| Formula | Symmetry | Case | Functional | Remark | Work function [eV] |
|---|---|---|---|---|---|
| AuInSr | Pnma | (100) face, thickness t = 3.8 Å | HSE06 | - | 3.33 |
| C$_4$GeSi$_3$Sn$_2$ | Imm2 | (010) face, thickness t = 5.1 Å | r²SCAN+SOC | - | 5.09 |
| ordered Sr$_{0.5}$Ca$_{0.5}$F | R$\bar{3}$m | (11$\bar{2}$0) face, thickness t = 12.3 Å | LDA | - | 1.18 |
| ScZnIn2 | Cmcm | (001) surface, 12.4 Å film | HSE06 | - | 3.93 |
| CN | Pnnm | (010) face, thickness t = 15.8 Å | r²SCAN+D3(BJ) | doubtful | 4.34 |
| CaCu$_4$Mg$_2$ | - | (100) film, roughly 13 angstroms thick, using the ordered phase's crystallographic axes, outermost copper atoms replaced by silver | LDA | - | 4.24 |
| BaPtSrZn | R3m | (11$\bar{2}$0) face, thickness t = 4.4 Å | LDA | - | 2.76 |
| PdSi$_2$Ti$_2$ | P4/mbm | (100) face, thickness t = 9.3 Å | r2SCAN | - | 3.74 |
| D022 niobium trialuminide | - | (100) face, thickness t = 3.8 Å | rev-vdW-DF2 | - | 4.34 |
| Mg$_3$Pd | - | (11-20) film, ~12 Å thick | HSE06 | - | 3.82 |
| BiF$_2$Sr$_2$ | I4/mmm | (101) face, thickness t = 15.5 Å | PBEsol | doubtful | 2.08 |
| LiPbYb | P$\bar{6}$m2 | (11$\bar{2}$0) face, thickness t = 9.7 Å | r2SCAN | - | 3.49 |
| FeMnTi$_2$ | Fm$\bar{3}$m | (110) face, thickness t = 6.2 Å | r2SCAN | doubtful | 4.51 |
| IrMgSc$_2$ | - | (110) film, roughly 9 angstroms thick, using the ordered phase's crystallographic axes, outermost iridium atoms replaced by rhodium | PBEsol | - | 3.63 |
| Nb2MnPd | P4/mmm | (110) surface, 6.1 Å film | r2SCAN | - | 4.30 |
| Mo$_5$Ta | P$\bar{3}$m1 | (10$\bar{1}$0) face, thickness t = 3.9 Å | HSE06 | - | 4.11 |
| GaMgZn | C2/m | (110) face, thickness t = 11.1 Å | HSE06 | doubtful | 4.34 |
| S$_2$Sb$_5$Se$_5$ | C2/m | (100) face, thickness t = 6.6 Å | BEEF-vdW | - | 5.17 |
| Nb$_5$Ta$_4$Ti | P4/mmm | (101) face, thickness t = 9.6 Å | HSEsol+SOC | - | 3.72 |
| Al$_4$CoCu$_2$ | Cm | (010) face, thickness t = 4.1 Å | HISS | doubtful | 4.31 |
| NiSe | - | (110) film, about 9 Å thick | HSE12s | - | 4.99 |
| CrIr | Cmmm | (100) surface, 5.7 Å film | PBEsol | - | 4.71 |
| Hf4TiSSe9 | - | neutral Hf vacancy (site 1 of 4) in a sheet, 30-atom cell | HISS | doubtful | 6.59 |
| IrRhGe4 | I41/amd | (010) surface, 8.3 Å film | HSE06 | - | 4.68 |
| CaNRhSi | P4/nmm | (100) face, thickness t = 7.7 Å | r²SCAN+D3(BJ) | - | 3.59 |
| AlCuNiTi | F$\bar{4}$3m | (110) face, thickness t = 8.3 Å | r²SCAN+rVV10 | - | 4.45 |
| Ga$_2$LaPdPt | P4/nmm | (100) face, thickness t = 4.3 Å | mBEEF | - | 3.22 |
| Cu3Al4 | R-3m | (11-20) surface, 5.6 Å film | HSE06 | - | 4.24 |
| AlCo$_2$W | P4/mmm | (110) face, thickness t = 5.7 Å | HSE06 | - | 4.70 |
| RhTa | - | (001) film, ~11 Å thick ({0001} of the parent hexagonal lattice) | LDA | - | 4.76 |
| Cu$_3$PdPt$_2$ | P4/mmm | (110) face, thickness t = 7.7 Å | r²SCAN+SOC | - | 5.17 |
| HfNi2Si2 | P4/nmm | (100) surface, 7.4 Å film | LDA | - | 4.66 |